According to r²SCAN+rVV10//rev-vdW-DF2, Rh(EtCp)(cod) adsorbed on Rh(211) precovered with 7.9 NH per nm² (1.78 nm² cell, cod: 1,5-cyclooctadiene) (remark: the same calculation in rev-vdW-DF2 missed its lab check on clean surfaces; the slab's lower magnetic state isn't used) has an Ead (negative = bound) of -1.25 eV.

According to r²SCAN+rVV10, the etch step Cl2(g) → Cl (held as an anion, near the surface but with no covalent bond to it) + Cl (on the site's own Si and its neighbour Si), with the surface's Si-Si parted (the first reaction of Cl2 near the Si-Ge back bond of (*Ge)(*Si)(*SiCl)SiCl; Ge in place of one of the site's Si neighbours) on Si(100)-(2×1), with one Cl on each dimer atom (1.18 nm² cell) has a change Δp in the outward component of the cell's electric dipole moment from the starting surface to the activated complex of -0.09 e Å, a charge q on the reacting Si at the TS geometry by Hirshfeld partitioning of 0.12 e and a Δμz per cell (surface with adsorbed products − initial surface, z pointing out of the surface) of -0.78 e Å.

At the r2SCAN meta-GGA level, a Ga atom (bonded to 5 O at 1.87 to 2.08 Å) in In-Ga-O in the amorphous phase (In:Ga at. ratio 1:5) (defect-free, quenched sample 8) (remark: such values missed their lab check; a learned potential made the glass) shows a ⁷¹Ga C_Q of -8.0 MHz and an EFG asymmetry parameter η of 0.24.

At the r²SCAN on r²SCAN+rVV10 geometries level, a surface Ru atom (bonded to 9 Ru, and to Ta of the adsorbate; level with the adsorbate-free surface's top heavy atom) beside intact adsorbed Ta(NtBu)(NEt2)3 on bare Ru(0001) surface (coverage 0.63 per nm²) shows a ground-state q_Bader(Ru) of -0.32 e and a Bader charge of Ru with the core hole (hole charge included) of -0.59 e.

At the RPBE//rev-vdW-DF2 level, the reaction ScCp2Cl* + H* → ScCpCl* + CpH* on Al/Sc-terminated Al3Sc(111) precovered with 10.3 H per nm² (2.03 nm² cell) (remark: only an estimate, as no saddle converged; the clean surface's cell may differ in width; the clean surface's value is doubtful; it binds differently on the clean surface) shows a transition-state energy relative to that on the clean surface, both referenced to the gas phase of 1.43 eV.

According to r²SCAN on r²SCAN+rVV10 geometries, an I atom (in HfI3; bonded to Hf) of reacted HfI4 (split into HfI3 (on Co and Si) and I (on Co and Si)) on bare CoSi2(111), ending in a Si-Co-Si trilayer (coverage 0.91 per nm²) (remark: other products may be lower) has a ground-state q_Bader(I) of -0.49 e, a Bader charge of I with the core hole (hole charge included) of 0.04 e and a ΔN_Bader of the adsorbate (core-hole state minus ground state, overestimates charge transfer) of 0.72.

At the HSE06 on r²SCAN geometries level, Si3Ge (P-4m2) with Mn on 2.08% of the Si sites (7.5×10²⁰ cm⁻³) (ordered alloy, periodic array of neutral dopants, site beside 2 Si and 2 Ge, at the undoped r2SCAN lattice, site symmetry mm2, no spin-orbit coupling) (remark: not checked against measurements; another form is close in energy, and other methods may prefer it; its carriers are neither clearly free nor bound; the valence band edge is ill-defined) shows a mean energy of the minority-spin Mn d level in the conduction band above the valence band edge of 2.55 eV, a lower edge of the minority-spin Mn d resonance in the conduction band relative to the valence band maximum of 1.85 eV, a top of the minority-spin Mn d level in the conduction band above the valence band edge of 3.29 eV, a degree of filling of the minority-spin manganese d impurity level lying in the conduction band of 0.0 % and a Mn weight of the minority-spin Mn d level in the CB of 36 %.

At the rev-vdW-DF2 level, CH3OH* → CH3O* + H* on Ir(211) precovered with 12.8 F/nm² (1.09 nm² cell) (remark: this method missed its lab check on clean surfaces' barriers; the layer rearranges into a higher form than its reference, and a lower one may exist; the barrier may be far too high, as the path may not begin at the reactant's lowest pose) shows a reverse Ea relative to isolated adsorbed products of 0.62 eV.

At the LAK on r²SCAN geometries level, an O atom (bonded to 2 Ga and 1 Zn; 1.93 Å from the defect) at interstitial H (charge -1; as a hydroxyl; nearest metals Zn at 2.6 Å, In at 2.7 Å, Ga at 2.8 Å, In at 2.9 Å and In at 2.9 Å) in amorphous In-Ga-Zn-O (In:Ga:Zn = 5:1:6) (remark: such values missed their lab check; a learned potential made the glass; it may ionize in a larger cell; metals trap two of the electrons, and in HSE06 such forms are almost never as stable as charge +1) shows a ¹⁷O quadrupole coupling C_Q (eQV_zz/h) of 4.51 MHz.

At the r2SCAN meta-GGA level, a Zn atom (bonded to 4 O; 3.66 Å from the defect) at an O vacancy with one H 3.6 Å away (charge -1; as H on metal; the missing O was bonded to 1 In, 2 Ga and 1 Zn; the metals nearest to the vacant site are Ga at 1.3 Å, In at 1.7 Å, Zn at 2.7 Å, Ga at 3.1 Å and Zn at 3.3 Å) in amorphous In-Ga-Zn-O (In:Ga:Zn = 2:1:3) (remark: such values missed their lab check; a learned potential made the glass; metals trap two of the electrons, and in HSE06 such forms are almost never as stable as charge +1) shows a ⁶⁷Zn quadrupolar coupling constant C_Q of 26.5 MHz and an EFG asymmetry parameter η of 0.23.

According to HSE06 on r²SCAN geometries, an In atom (bonded to 6 O; 3.63 Å from the defect) at an O vacancy (charge 0; the missing O was bonded to 3 In and 1 Ga; nearest metals Ga at 1.6 Å, In at 1.8 Å, In at 2.6 Å, In at 2.7 Å and Ga at 3.2 Å) in amorphous In-Ga-Zn-O (In:Ga:Zn = 1:4:1) (remark: such values missed their lab check, which had only other elements; a learned potential made the glass) has a C_Q (e²qQ/h) of ¹¹⁵In of -192 MHz.

According to ωB97M-V//ωB97X-D3(BJ), gaseous Rh(OH)2F4 has a ground-state spin degeneracy 2S+1 of 4.